Calculated properties

Formula & Space group & Case & Functional & Remark & Result & measured \\
\hline
InSiTe$_3$ & #162 & 2D slab, 2 layers & r²SCAN+D4 & - & ionization energy 5.4 eV & - \\
Nb$_5$Te$_4$ & #87 & - & HSE12s & - & mean density of states in a window of roughly ±0.4 eV centred on E$_F$ 0.459 states/eV per atom & - \\
SrRhGa6 & P4/mmm & neutral Rh vacancy, 32-atom cell & r²SCAN & - & average outward displacement of the defect's nearest neighbors -0.038 Å; largest host-atom relaxation distance 0.044 Å & - \\
ZrCoC & P-62m & - & PBEsol+DMFT & - & max. long-lived d moment (PM state) 0.508 Bohr magnetons; largest instantaneous d-shell magnetic moment 1.503 Bohr magnetons & - \\
NpCuPO & #129 & yttrium-on-neptunium substitution ($\mathrm{Y_{Np}}$), 1 in 8 & r²SCAN & - & substitution energy E$_{sub}$ -2.1 eV & - \\
BaRu$_2$Ge$_2$ & #70 & (100) facet, 9.5 Å film & r²SCAN & - & work function φ 3.8 eV & - \\
Y$_2$AuZn$_7$ & #115 & - & PBEsol & - & mean density of states in a window of roughly ±0.4 eV centred on E$_F$ 0.518 states/eV per atom & - \\
Cs2SiH6 & P-3m1 & neutral Si vacancy, 54-atom cell & HSE06 & - & calculated largest E$_g$ near the Fermi energy 2.851 eV; calculated energy of the lowest unoccupied state relative to the highest occupied state 2.851 eV & - \\
V$_2$Ru$_3$ & #139 & neutral vacant vanadium site ($\mathrm{Va_{V}}$), 25-atom cell & HSE06 & - & mean density of states in a window of roughly ±0.4 eV centred on E$_F$ 0.407 states/eV per atom & - \\
monoclinic barium bismuth oxide & #12 & carbon-on-oxygen substitution ($\mathrm{C_{O}}$) (3-fold site), 8.33% C & r²SCAN & - & cell length a 10.65 Å; b-axis lattice constant 6.154 Å; unit cell dimension c 6.274 Å; mean dopant-site bond length (CN = 2) 2.206 Å; relative change in mean atomic volume -0.083 % & - \\
Mg$_4$Pd$_5$Au & #123 & (101) facet, 12.6 Å film & PBEsol & - & work function φ 3.9 eV & - \\
RuAsSe & #14 & (001) facet, 11.3 Å film & PBEsol & doubtful & work function φ 4.9 eV & - \\
orthorhombic perovskite YGaO$_3$ & - & cadmium-on-gallium substitution ($\mathrm{Cd_{Ga}}$), 1 in 8 & HSE06 & - & calculated largest E$_g$ near the Fermi energy 4.272 eV; calculated energy of the lowest unoccupied state relative to the highest occupied state 0.659 eV; total spin moment per cell 1 Bohr magnetons; largest atomic spin magnetic moment 0.223 Bohr magnetons & - \\
VMo$_2$C$_2$ & #166 & (11$\bar{2}$0) facet, 7.4 Å film & r²SCAN+SOC & - & work function φ 4.1 eV & - \\
BaNiZnAs$_2$ & #119 & (100) facet, 8.2 Å film & PBEsol & - & surface energy γ 0.7 J/m2 & - \\
MoBr$_4$ (molybdenum(IV) bromide) & #12 & - & rVV10 & - & magnetization M 0.2 Bohr magnetons per atom & - \\
NbW$_4$Mo & #12 & tantalum-on-tungsten substitution ($\mathrm{Ta_{W}}$) (next to 2 Mo, 1 Nb and 5 W), 1 in 24 & r²SCAN & - & cell length a 9.542 Å; b-axis lattice constant 4.520 Å; unit cell dimension c 5.501 Å; mean dopant-site bond length (CN = 8) 2.785 Å; relative change in mean atomic volume 0.341 % & - \\
In$_3$Ga$_5$P$_2$Sb$_6$ & #25 & - & HSE06 & - & calculated largest E$_g$ near the Fermi energy 0.387 eV; calculated energy of the lowest unoccupied state relative to the highest occupied state 0.387 eV & - \\
Hf$_2$Bi$_3$Sb$_3$ & #8 & - & HSE06 & - & mean atomic volume 26 Å^3/atom & - \\
AlN (aluminium nitride) & #216 & - & HSE06 & - & calculated largest E$_g$ near the Fermi energy 4.576 eV; calculated energy of the lowest unoccupied state relative to the highest occupied state 4.576 eV & band gap = 5.34 eV (zinc blende, indirect) \\
In$_7$As$_3$Sb$_4$ & #12 & silicon-on-indium substitution ($\mathrm{Si_{In}}$) (next to 1 As and 5 Sb), 1 in 21 & HSE06 & - & substitution energy E$_{sub}$ 0.6 eV & - \\
Pt$_8$Sb & #139 & (110) facet, 11.9 Å film & PBEsol & - & surface energy γ 2.2 J/m2 & - \\
Y$_3$NiCu$_2$Al$_3$ & #157 & neutral copper antisite on the yttrium site ($\mathrm{Cu_{Y}}$), 27-atom cell, from the pure elements & r²SCAN & - & formation energy E$_f$ 2.4 eV & - \\
WIr$_2$Ga & #123 & (110) facet, 10.0 Å film & PBEsol & - & surface energy γ 2.8 J/m2 & - \\
GaAlGe & #216 & (110) facet, 11.0 Å film & r²SCAN & - & nearest-neighbor distance averaged over all atoms 2.660 Å; slab thickness between the outermost nuclei 9.122 Å; shortest interatomic distance 2.633 Å & - \\
ScGaN$_2$ & #12 & (010) facet, 6.2 Å film & HSE06 & doubtful: the cells may differ in a second way, such as a distortion that only some of them made, so their differences needn't come from the stated change & calculated band gap 1.8 eV & - \\
Ca$_2$MgWO$_6$ (calcium magnesium tungstate) & #14 & (010) facet, 5.6 Å film & CHGNet 0.3.0 (machine-learned potential) & - & surface energy γ 1.0 J/m2 & - \\
orthorhombic ReMo$_2$NbS$_8$ & #25 & $\mathrm{N_{S}}$ (next to 1 Mo and 2 Nb), 1/16 substitution & optB88-vdW & doubtful: it includes the strain energy of another functional's geometry & substitution energy E$_{sub}$ 1.4 eV & - \\
AuSb$_2$S$_2$ & - & 2D slab & PBEsol & - & thickness t measured between outermost atomic centres 7.252 Å & - \\
CaFeIrP$_2$ & #119 & neutral vacant phosphorus site ($\mathrm{Va_{P}}$), 25-atom cell, from the pure elements & PET-OMat-S (machine-learned potential) & - & formation energy E$_f$ 2.4 eV & - \\
NbIr$_8$ & #139 & - & MACE-MPA-0 (machine-learned potential) & - & lowest ω$_{opt}$(Γ) (< 0 if imaginary) 96.64 cm-1 & - \\
TiMo$_2$ & - & slab model of the (110) surface, about 11 Å thick & PBEsol & - & mean density of states in a window of roughly ±0.2 eV centred on E$_F$ 0.944 states/eV per atom & - \\